DFT results

When cubic Ca2Cl3F (space group Pn-3m, #224) is calculated with DFT (PBEsol), the calculated band gap is 5.1 eV.